Simulation summary

CrFeB$_8$ (#10), -1.5% strain applied along the [100] axis
functional: PBEsol
lattice constant a: 4.506 Å
lattice constant b: 2.935 Å
lattice constant c: 5.352 Å
density: 4.560 g/cm³
mean distance to the nearest neighbour: 1.771 Å
shortest distance from Cr to its first shell of neighbours: 2.014 Å

ordered Mg$_{0.75}$Zn$_{0.25}$O (#221), 20 GPa
functional: LDA
remark: without LO-TO splitting
top optical phonon: 609 cm-1

Sn$_2$ZrTiO$_6$ (#99)
functional: SevenNet-l3i5 (machine-learned potential)
lowest optical phonon at the zone centre (negative if imaginary): -91.23 cm⁻¹

HfZrTi$_2$Si$_4$ (#6)
functional: PET-OMAD-S (machine-learned potential)
volume: 15.8 Å³/atom

2H-SnS2 (P-3m1), -2.4% biaxial strain in the (0001) plane, other dimensions held
functional: LDA
energy relative to the unstrained cell: 14.65 meV/atom
mean in-plane stress, positive in tension: -4.824 GPa

BaAl2ZrO6 (P4/mmm)
functional: PBEsol
energy of formation: -2.97 eV/atom

InSe, sheet
functional: r²SCAN
electron affinity: 4.39 eV

ZrVH3 (Cmcm)
functional: MACE-MPA-0 (machine-learned potential)
remark: doubtful: it relaxed to a cell whose proportions differ from the given one's by over 8%
energy of formation: -0.34 eV/atom

ZnSnCSe (#24)
functional: PBE+D3
remark: without LO-TO splitting
top optical phonon: 568 cm-1

ZrPtS$_4$, free-standing 2D crystal, +2% in-plane uniaxial strain perpendicular to the shortest lattice vector
functional: PBEsol
lattice constant a: 3.578 Å
lattice constant b: 5.932 Å
mean distance to the nearest neighbour: 2.434 Å
height between the outermost atoms: 2.961 Å
shortest distance from Zr to its first shell of neighbours: 2.548 Å
longest distance from Zr to its first shell of neighbours: 2.567 Å

HfTiSnSiO8 (I-4m2)
functional: r²SCAN
calculated smallest direct gap: 3.200 eV

LaYAl$_2$O$_6$ (#121), -0.8% strain applied along the [100] axis
functional: PBE+rVV10L
calculated band gap: 3.61 eV

NbWTi2O8 (Pm), (001) biaxial strain, ε = -1.5%
functional: RPBE
density of states within about 0.4 eV of the Fermi level: 0.403 states/eV per atom

ordered Ga$_{0.875}$Al$_{0.125}$P (#156)
functional: PBEsol
hole mass (harmonic mean over directions): 0.276 m_e

B$_3$NP$_2$ (#156)
functional: revTPSS
calculated band gap: 0.35 eV

InGa2AlS6 (Cm)
functional: PBEsol
remark: doubtful
hole mass (harmonic mean over directions): 0.977 m_e

Pb$_2$CGe (#160)
functional: PET-OMat-S (machine-learned potential)
lowest optical phonon at the zone centre (negative if imaginary): 39.68 cm⁻¹

Pb3ZrTi2O9 (P4mm), +3% biaxial strain in the (001) plane, other dimensions held
functional: PBEsol
hole mass (harmonic mean over directions): 0.585 m_e
energy relative to the unstrained cell: 21.41 meV/atom
mean in-plane stress, positive in tension: 8.476 GPa

ZrTa3C4 (C2/m)
functional: PET-OMat-S (machine-learned potential)
lowest optical phonon at the zone centre (negative if imaginary): 91.05 cm⁻¹

CaF2-type nickel disilicide, -3% [001] uniaxial strain, lateral dimensions fixed
functional: PET-OMAD-S (machine-learned potential)
lowest optical phonon at the zone centre (negative if imaginary): 323.8 cm⁻¹

GeSiCSn (#8), under biaxial strain of -3% in the (001) plane
functional: LDA
density of states within about 0.2 eV of the Fermi level: 0.075 states/eV per atom
energy relative to the unstrained cell: 19.59 meV/atom
mean in-plane stress, positive in tension: -5.882 GPa

zincblende Si$_{0.5}$Ge$_{0.5}$ (#216)
functional: PBEsol
energy of formation: 0.03 eV/atom

ordered Sn$_{0.5}$Si$_{0.5}$O$_2$ (#65)
functional: RPBE+U
volume: 10.4 Å³/atom

CuCrO2 (C2/m), -0.5% biaxial strain in the (001) plane
functional: CHGNet 0.3.0 (machine-learned potential)
remark: doubtful
energy relative to the unstrained cell: 0.296 meV/atom
mean in-plane stress, positive in tension: -0.833 GPa

AuBiS2 (P3m1)
functional: PET-OMAD-S (machine-learned potential)
remark: without LO-TO splitting
top optical phonon: 271 cm-1

AuTe2Cl (Cmcm), +1% uniaxial strain along [100], other dimensions held
functional: PBE
energy relative to the unstrained cell: 0.822 meV/atom
uniaxial stress, positive in tension: 0.961 GPa

Mg$_2$Cd$_6$S$_3$Se$_5$ (#8), under biaxial strain of +2% in the (001) plane, other dimensions fixed
functional: r²SCAN
hole mass (harmonic mean over directions): 0.428 m_e
energy relative to the unstrained cell: 7.058 meV/atom
mean in-plane stress, positive in tension: 2.229 GPa

Ti$_2$Fe$_4$SnC (#123)
functional: SevenNet-l3i5 (machine-learned potential)
remark: doubtful: it relaxed to a cell whose proportions differ from the given one's by over 8%
lowest optical phonon at the zone centre (negative if imaginary): -325.5 cm⁻¹

CrMoO$_6$, free-standing 2D crystal, +0.5% in-plane biaxial strain
functional: HSE06
calculated smallest direct gap: 2.812 eV

Co2NiSi6 (I4/mmm), -2.4% biaxial strain in the (001) plane
functional: PBE
density of states within about 0.2 eV of the Fermi level: 0.258 states/eV per atom
energy relative to the unstrained cell: 9.800 meV/atom
mean in-plane stress, positive in tension: -5.235 GPa

MoNiSi (#216)
functional: PBE
density of states within about 0.2 eV of the Fermi level: 0.925 states/eV per atom
mean Fermi velocity: 2.016 10⁵ m/s
spin polarisation near the Fermi level: 24.32 %
largest spin moment on one atom: 1.095 μB

ordered Cd$_{0.2}$Zn$_{0.8}$Te (#119), +1% strain applied along the [001] axis
functional: LDA
volume: 28.3 Å³/atom